First-principles data

- GaN, Ca–Mn defect pair (Ca_Ga–Mn_Ga), charge +1, spin 1, about Cs symmetry, nucleus: Ga with 4 N at 1.91 to 2.02 Å, 3.25 Å from the atom with the most spin, mean of 2 alike: r²SCAN on HSE06 geometries nuclear quadrupole coupling constant (NQCC) of gallium-69 30.3 MHz, net spin within the atom's Voronoi cell 0.011 electrons
- cubic In2O3, Ga–Zn defect pair (Ga_In–Zn_In), charge 0, spin 1/2, on the In site with 6 O at a mean 2.18 Å and the In site with 6 O at a mean 2.19 Å, about C1 symmetry, nucleus: Ga with 6 O at 1.97 to 2.12 Å, part of the defect, 2.12 Å from the atom with the most spin: PBEsol on HSE06 geometries (remark: a lower, rearranged state exists) nuclear quadrupole coupling constant (NQCC) of gallium-69 14.0 MHz, net spin within the atom's Voronoi cell -0.006 electrons
- beta-Ga2O3 (C2/m), Mo on Ga's site, charge 0, spin 3/2, on the Ga site with 6 O at a mean 2.00 Å, about Cs symmetry, nucleus: Ga with 4 O at 1.83 to 1.86 Å, 3.33 Å from the atom with the most spin: PBEsol on HSE06 geometries nuclear quadrupole coupling constant (NQCC) of gallium-69 18.3 MHz, net spin within the atom's Voronoi cell 0.006 electrons
- HfZrO4 (Pc), F on O's site next to Ga on Hf's site, polar orthorhombic phase, Hf and Zr in alternate (001) planes, charge +1, spin 1/2, on the O site with 2 Hf and 1 Zr at a mean 2.11 Å, about C1 symmetry, nucleus: Ga with 5 O at 1.89 to 2.05 Å, part of the defect, 2.02 Å from the atom with the most spin: DD-PBE0 on HSE06 geometries (remark: a lower, rearranged state exists) nuclear quadrupole coupling constant (NQCC) of gallium-69 -15.6 MHz, net spin within the atom's Voronoi cell -0.009 electrons
- 4H-SiC, Ga–Si defect pair (Ga_Si–Si_C), 4H polytype, charge 0, spin 1/2, on the hexagonal site of Si and the quasi-cubic site of C, about Cs symmetry, nucleus: Ga with 3 C at 1.95 to 1.96 Å and 1 Si at 2.29 Å, part of the defect, 2.29 Å from the atom with the most spin: PBEsol on HSE06 geometries (remark: a mean over unlike nuclei or directions) nuclear quadrupole coupling constant (NQCC) of gallium-69 43.9 MHz, net spin within the atom's Voronoi cell 0.140 electrons